| Formula | Symmetry | Case | Method | Remark | Result |
|---|---|---|---|---|---|
| monoclinic Hg<sub>2</sub>SnZnPb<sub>4</sub>Te<sub>8</sub> | No. 12 | - | r2SCAN | - | formation energy from the elements -0.29 eV atom⁻¹ |
| orthorhombic Na<sub>2</sub>FrP | No. 59 | - | PBEsol | - | arithmetic mean of the Voigt and Reuss shear moduli 8.37 GPa; polycrystalline Young's modulus (Hill) 21.46 GPa; Poisson's ratio (Voigt–Reuss–Hill average) 0.281; polycrystalline longitudinal elastic wave velocity v<sub>l</sub> 2.647 km s⁻¹; S-wave velocity of the polycrystalline material 1.460 km s⁻¹; Θ<sub>D</sub> (elastic) 153.1 K |
| cubic Cu<sub>3</sub>N | - | substitutional chromium impurity at the copper site (Cr<sub>Cu</sub>), x_Cr = 8.33% | PBEsol | doubtful: the moment doesn't fit the electron count, so bands are partly filled on this k-mesh | total spin moment m<sub>s</sub> of the cell 4.3 μB; largest single-site spin moment (m<sub>max</sub>) 2.843 μB |
| MgScGa | P-62m | (10-10) surface, 18.1 Å film | MACE-MPA-0 (machine-learned potential) | - | γ<sub>surf</sub> 1.29 J m-2 |
| monoclinic HfSrBaSe<sub>4</sub> | No. 6 | - | MACE-MPA-0+D3(BJ) (machine-learned potential) | - | mean atomic volume 31.3 A^3/atom |
| Sr2SbSnP | P-1 | Cd substituting for Sb, 1 in 6 | TM | doubtful: the result may have an error that comes from the set-up or the analysis | largest single-site spin moment (m<sub>max</sub>) 0.065 μB |
| orthorhombic PtNiPdSi<sub>2</sub> | No. 26 | - | PBEsol | - | density of electronic states g(E) within roughly 0.4 eV on either side of the Fermi level 0.186 states/eV per atom; arithmetic mean of the Voigt and Reuss shear moduli 49.05 GPa; polycrystalline Young's modulus (Hill) 136.2 GPa; maximum zone-centre vibrational frequency of the computational cell 431.0 cm-1; formation energy referenced to the P4/mbm phases of PdNi<sub>2</sub>Si<sub>2</sub> and PdPt<sub>2</sub>Si<sub>2</sub> 20.23 meV per atom; Poisson's ratio (Voigt–Reuss–Hill average) 0.388 |
| rhombohedral V<sub>3</sub>Ta<sub>2</sub>Hf<sub>2</sub>C<sub>7</sub> | No. 160 | substitutional nitrogen impurity at the carbon site (N<sub>C</sub>) (site 5 of 7), x_N = 14.3% | r2SCAN | - | a 3.109 Å; lattice parameter c 52.68 Å; mean dopant–neighbour distance over the 6 closest atoms 2.216 Å; per-atom volume change ΔV/V<sub>0</sub> -0.503 % |
| trigonal NiPt<sub>2</sub>PdGe<sub>2</sub>(11-20) surface | No. 156 | 6.0-Å-thick slab | r2SCAN | - | density of electronic states g(E) within roughly 0.2 eV on either side of the Fermi level 0.639 states/eV per atom |
| orthorhombic Cu<sub>3</sub>Ag<sub>4</sub>Pt | No. 47 | - | AM05 | - | density of electronic states g(E) within roughly 0.4 eV on either side of the Fermi level 0.288 states/eV per atom |
| L12 In<sub>3</sub>Yb(111) surface | - | 5.3-Å-thick slab | PBEsol | - | γ<sub>surf</sub> 0.77 J m-2 |
| trigonal SnAl<sub>3</sub>IrY<sub>3</sub>Ge | No. 143 | neutral aluminum vacancy (V<sub>Al</sub>), 27-atom supercell | r2SCAN | - | mean radial displacement of the defect's first coordination shell (positive outward) 0.028 Å; maximum displacement of a host atom from its unrelaxed position 0.168 Å |
| orthorhombic Al<sub>2</sub>GaNiRh<sub>2</sub>Ti<sub>3</sub> | No. 38 | - | PET-OMat-S (machine-learned potential) | - | formation energy from the elements -0.70 eV atom⁻¹ |
| tetragonal Al<sub>3</sub>CoRu<sub>2</sub>(101) surface | No. 123 | 8.4-Å-thick slab | PBEsol | - | DOS spin polarization near E<sub>F</sub> -10.61 %; largest single-site spin moment (m<sub>max</sub>) 0.429 μB |
| CaF2-type UN<sub>2</sub> | - | - | PBEsol | - | compression modulus 275 GPa |
| monoclinic Hg<sub>2</sub>Cd<sub>3</sub>S<sub>3</sub>Se<sub>2</sub> | No. 5 | - | Stillinger-Weber (force field) | - | lowest optical phonon frequency at Γ (imaginary shown as negative) 81.09 cm-1 |
| monoclinic Au<sub>6</sub>ZrMg | No. 12 | substitutional titanium impurity at the zirconium site (Ti<sub>Zr</sub>), on 1 of 4 sublattice sites | LDA | - | density of electronic states g(E) within roughly 0.4 eV on either side of the Fermi level 0.396 states/eV per atom |
| tetragonal MoZrN(101) surface | No. 129 | 11.8-Å-thick slab | PBEsol | - | density of electronic states g(E) within roughly 0.2 eV on either side of the Fermi level 0.582 states/eV per atom |
| triclinic Rb<sub>8</sub>SiGeO<sub>8</sub> | No. 1 | - | MACE-MPA-0 (machine-learned potential) | - | formation energy from the elements -1.89 eV atom⁻¹ |
| Ti4MnSe8 | R-3m | Sn substituting for Ti (site 2 of 2), 1 in 16 | PBEsol | doubtful | energy of substitution 2.81 eV |
| kesterite-type ZnCu<sub>2</sub>GeS<sub>4</sub> | - | substitutional scandium impurity at the zinc site (Sc<sub>Zn</sub>), on 1 of 5 sublattice sites | TASK | - | total spin moment m<sub>s</sub> of the cell 1 μB; largest single-site spin moment (m<sub>max</sub>) 0.309 μB |
| monoclinic Sc<sub>6</sub>CN<sub>2</sub>(100) surface | No. 12 | 6.9-Å-thick slab | r2SCAN | - | theoretical band gap E<sub>g</sub> 0.00 eV |
| InTaO4 | C2/m | (001) surface, 19.9 Å film | N12 | - | ionization potential 8.13 eV |
| triclinic CoLaN<sub>3</sub>(100) surface | No. 2 | 8.1-Å-thick slab | HISS+SOC | doubtful: it includes the strain energy of another functional's geometry | γ<sub>surf</sub> 0.61 J m-2 |
| tetragonal AgCu<sub>3</sub>Pt<sub>6</sub>W<sub>2</sub> | No. 107 | - | EAM (force field) | - | arithmetic mean of the Voigt and Reuss shear moduli 50.86 GPa; polycrystalline Young's modulus (Hill) 140.2 GPa; maximum zone-centre vibrational frequency of the computational cell 212.4 cm-1; formation energy referenced to the P4/mmm phases of WPt<sub>3</sub>Cu<sub>2</sub> and WPt<sub>3</sub>Ag<sub>2</sub> 12.00 meV per atom; Poisson's ratio (Voigt–Reuss–Hill average) 0.379; polycrystalline longitudinal elastic wave velocity v<sub>l</sub> 3.858 km s⁻¹ |
| tetragonal NiFe<sub>2</sub>Mn(100) surface | No. 139 | 3.5-Å-thick slab | BEEF-vdW | - | WF 4.33 eV |
| cubic AlHfSr<sub>2</sub>O<sub>6</sub> | No. 225 | neutral aluminum vacancy (V<sub>Al</sub>), 40-atom supercell | HSE06 | doubtful: a missing or small moment may come from starting with too little spin, or none | density of electronic states g(E) within roughly 0.4 eV on either side of the Fermi level 0.446 states/eV per atom |
| tetragonal HgCd<sub>4</sub>Se<sub>5</sub>(100) surface | No. 119 | 6.5-Å-thick slab | HSE06 | - | γ<sub>surf</sub> 0.31 J m-2 |
| tetragonal Zn<sub>2</sub>AuMn(100) surface | No. 119 | 4.0-Å-thick slab | r2SCAN | doubtful | DOS spin polarization near E<sub>F</sub> -22.79 % |
| orthorhombic Zr<sub>6</sub>N<sub>2</sub>O(001) surface | No. 58 | 14.6-Å-thick slab | HSE06 | doubtful: it includes the strain energy of another functional's geometry | γ<sub>surf</sub> 2.25 J m-2 |
| trigonal Bi<sub>2</sub>TiHf<sub>3</sub>P<sub>2</sub> | No. 156 | substitutional germanium impurity at the bismuth site (Ge<sub>Bi</sub>) (next to 6 Hf), on 1 of 8 sublattice sites | HSE06 | - | density of electronic states g(E) within roughly 0.4 eV on either side of the Fermi level 0.315 states/eV per atom |
| monoclinic Ti<sub>3</sub>PbO<sub>7</sub> | No. 11 | substitutional tin impurity at the lead site (Sn<sub>Pb</sub>), on 1 of 4 sublattice sites | vdW-DF3-opt1 | - | theoretical width of the largest electronic gap close to E<sub>F</sub> 1.709 eV; theoretical energy of the lowest unoccupied state relative to the highest occupied state 1.709 eV |